Calculated properties

| Crystal | Symmetry | Method | Result |
|---|---|---|---|
| CsGeIBr2 | Amm2 | DFT-HSE06 | computed min. direct gap 1.15 eV; computed SOC-corrected band gap 1.09 eV |
| Ni2NbBO6 | Pnma | DFT-HSE06 | computed min. direct gap 4.39 eV |
| sulvanite-type TaCu3S4 | - | DFT-r2SCAN | computed min. direct gap 2.54 eV |
| SiI3 | R-3, No. 148 | DFT-HSE06 | computed min. direct gap 3.85 eV |
| alpha-Zn2V2O7 | C2/c | DFT-r2SCAN | computed min. direct gap 2.90 eV |
| Cs2YAcS4 | R-3m | DFT-HSE06 | computed min. direct gap 3.56 eV |
| K2Na2Ag2Se3 | I4mm | DFT-HSE06 | computed min. direct gap 1.63 eV; mass per unit volume 4.04 g/cm^3; energy relative to the most stable decomposition products 50 meV per atom |
| AlLi4H3O2 | R-3m, No. 166 | DFT-HSE06 | computed min. direct gap 5.11 eV |
| CdCs2Ge4 | Imm2, No. 44 | DFT-HSE06 | computed min. direct gap 1.98 eV |
| YRbCs2Cl6 | Fm-3m, No. 225 | DFT-HSE06 | computed min. direct gap 6.42 eV |
| Nb3SbS6 | P63/mcm, No. 193 | DFT-HSE06 | computed min. direct gap 0.75 eV |
| AgCs2PBr6 | Fm-3m, No. 225 | DFT-HSE06 | computed min. direct gap 2.29 eV |
| W2LuNaO8 | I-4, No. 82 | DFT-HSE06 | computed min. direct gap 5.26 eV |
| Sn2NaKO3 | R32, No. 155 | DFT-r2SCAN | computed min. direct gap 1.89 eV |
| SnAsBr | P3m1, No. 156 | r2SCAN+rVV10 | computed min. direct gap 1.14 eV |
| Li5NBr2 | Immm, No. 71 | r2SCAN+rVV10 | computed min. direct gap 2.90 eV |